Formula & Case & Theory & Remark & ¹⁷O quadrupole coupling constant [MHz] & N↑ − N↓ in the atom's Voronoi cell [electrons] \\
\hline
monoclinic HfO₂ & Rh replacing Hf (RhHf), charge -2, spin 1/2, about C1 symmetry, nucleus: O with 2 Hf at 2.00 to 2.09 Å and 1 Rh at 2.12 Å, 2.12 Å from the atom with the most spin & r2SCAN on HSE06 geometries & - & -3.14 & 0.012 \\
theta-Al₂O₃ & Mg–F complex (MgAl–FO), charge -1, spin 1/2, on the O site with 3 Al at a mean 1.83 Å and the Al site with 6 O at a mean 1.93 Å, about C1 symmetry, nucleus: O with 2 Al at 1.74 to 1.79 Å and 1 Mg at 1.99 Å, 3.46 Å from the atom with the most spin & r2SCAN on HSE06 geometries & this charge is never the stable one & -1.98 & 0.054 \\